An Al atom (bonded to 4 O at 1.72 to 1.85 Å; 2.2 Å from the defect's centre; 2.2 Å into the amorphous Al2O3 from the interface) at an O vacancy (charge +2; 2.1 Å into the amorphous Al2O3 from the interface) in a stack of Al2O3 on In3GaZn2O8 (both amorphous) was studied in hybrid DFT (HSE06) (remark: one small model of the interface; includes a wider rearrangement of the stack; atoms move off their sites), where its Al IAO charge (ground state) equals 1.37 e.